| Formula | Space group | System | Functional | Remark | CBM depth below vacuum [eV] |
|---|---|---|---|---|---|
| CaIrY | - | (110) film, film thickness ~7 Å | N12-SX | - | 2.75 |
| GaI5Rb4 | No. 79 | (100) surface, film 11.2 angstroms in thickness | HSE06 hybrid DFT | - | 1.38 |
| GaSe (gallium(II) selenide) | - | sheet | mTASK | - | 2.59 |
| InNa5O4 | No. 59 | (010) surface, film 7.6 angstroms in thickness | GGA-PBEsol | - | 2.22 |
| Cu2S3Si | No. 36 | (110) surface, film 16.3 angstroms in thickness | DFT-LDA | - | 4.01 |
| ordered AlAs0.5Sb0.5 | No. 26 | (010) surface, film 21.7 angstroms in thickness | r2SCAN+D3(BJ) | - | 3.98 |
| GdLuO3 | No. 62 | (001) surface, film 5.6 angstroms in thickness | GGA-PBEsol | - | 2.77 |
| CsGaSe2 | No. 15 | (100) surface, film 10.5 angstroms in thickness | r2SCAN meta-GGA | - | 2.50 |
| LiSe2Tl | No. 122 | (110) surface, film 10.5 angstroms in thickness | r2SCAN meta-GGA | - | 4.66 |
| FeNb2O6 | C2/m | (001) surface, 17.9 Å film | r2SCAN+rVV10 | - | 2.98 |
| AsGa4N3 | No. 8 | (010) surface, film 8.4 angstroms in thickness | r2SCAN+SOC | - | 4.24 |
| CsNaHgTe2 | I-4m2 | (100) surface, 7.1 Å film | HISS+SOC | - | 3.21 |
| At2Cd | No. 164 | sheet, 3 monolayers | TPSS | - | 4.01 |
| AcCsSSe | No. 160 | (11-20) surface, film 4.5 angstroms in thickness | GGA-PBEsol | - | 2.11 |
| MnSe4SiTl2 | No. 121 | (100) surface, film 4.0 angstroms in thickness | r2SCAN meta-GGA | not the ground state | 4.71 |
| Cd2MgS6Zn3 | No. 157 | (10-10) surface, film 11.7 angstroms in thickness | LAK | - | 3.54 |